{"compound": "rhombohedral Sb2STe2", "space_group": "#160", "system": "ultrathin sheet, layer count 1", "method": "HSE06@PBE", "remark": "doubtful", "ionization potential [eV]": 5.81}
{"compound": "monoclinic GaIn5PSbAs4", "space_group": "#8", "method": "WC", "formation energy [eV/atom]": -0.17}
{"compound": "orthorhombic Mg6SiGe2", "space_group": "#71", "method": "PET-OMat-S (machine-learned potential)", "shear modulus (Hill average) [GPa]": 41.18, "Young's modulus (Hill average) [GPa]": 99.62, "Poisson's ratio (Hill average)": 0.209, "longitudinal speed of sound in a polycrystal [km/s]": 6.437, "transverse speed of sound in a polycrystal [km/s]": 3.902, "elastic Debye temperature [K]": 459.8}
{"compound": "orthorhombic LaLuTe6", "space_group": "#38", "system": "ultrathin sheet, layer count 1", "method": "PBE+D3(BJ)", "density of states within about 0.2 eV of the Fermi level [states/eV per atom]": 0.233}
{"compound": "Cd2SSe", "space_group": "P3m1", "system": "(11-20) surface, 8.4 Å film", "method": "GGA-PBEsol", "surface energy [J/m2]": 0.32}
{"compound": "MnP-type PtGe", "space_group": "Pnma", "system": "(100) surface, 11.5 Å film", "method": "r2SCAN+rVV10", "work function [eV]": 4.99}
{"compound": "rhombohedral CrCuSe2", "space_group": "#160", "system": "(11-20) slab, 7.4 Å thick layer", "method": "GGA-PBEsol", "density of states within about 0.2 eV of the Fermi level [states/eV per atom]": 0.242, "spin polarisation near the Fermi level [%]": 99.83, "largest spin moment on one atom [μB]": 3.102}
{"compound": "hexagonal PbAlZr4", "space_group": "#187", "method": "SevenNet-0 (machine-learned potential)", "elastic constant C44 [GPa]": 12.40, "Poisson's ratio (Hill average)": 0.415, "longitudinal speed of sound in a polycrystal [km/s]": 3.895, "transverse speed of sound in a polycrystal [km/s]": 1.482, "elastic Debye temperature [K]": 178.2}
{"compound": "A-type Lu2O3", "expt.": "Lu2O3 (Ia-3): formation enthalpy -449 kcal/mol", "method": "rSCAN", "remark": "doubtful: it includes the strain energy of another functional's geometry", "formation energy [eV/atom]": -3.79}
{"compound": "monoclinic PdCoSi2", "space_group": "#4", "system": "(0 0 1) slab, 4.7 Å thick layer", "method": "GGA-PBE", "work function [eV]": 4.71}
{"compound": "3R-MoSSe", "space_group": "#160", "method": "LDA", "hole mass (harmonic mean over directions) [m_e]": 0.751}
{"compound": "tetragonal AlSi2TaO8", "space_group": "#119", "method": "LDA", "lattice constant a [Å]": 6.219, "lattice constant c [Å]": 5.932, "density [g/cm³]": 5.676, "mean distance to the nearest neighbour [Å]": 1.677, "mean distance from Si to its 4 nearest neighbours [Å]": 1.622}
{"compound": "monoclinic SnZrS4", "space_group": "#10", "method": "PBE+D3(BJ)", "mean spacing of the layers [Å]": 5.721}
{"compound": "Cd3PbS2Se2", "space_group": "I4/mmm", "method": "r²SCAN", "density of states within about 0.4 eV of the Fermi level [states/eV per atom]": 0.077}
{"compound": "tetragonal Sr4Pd8As4BiSbP2", "space_group": "#107", "method": "MS2", "density of states within about 0.4 eV of the Fermi level [states/eV per atom]": 0.419}
{"compound": "cubic GdN", "space_group": "#225", "system": "(1 1 0) slab, 7.0 Å thick layer", "method": "GGA-PBEsol", "mean distance to the nearest neighbour [Å]": 2.236, "distance between the film's outermost nuclei [Å]": 5.092, "shortest distance between two atoms [Å]": 2.226}